Calculated properties

crystal	space group	case	functional	remark	E_b of interstitial F to the vacancy (no ZPE, E_b > 0 for attraction) [eV]	energy released when the vacancy captures an interstitial F atom (positive if exothermic, with r²SCAN zero-point correction) [eV]
trigonal V2N	P-31m, No. 162	one F atom captured by the N monovacancy, the lowest of the inequivalent N sites, F next to 6 V	RPBE on rescaled r²SCAN geometries	not checked against measurements	1.13	1.12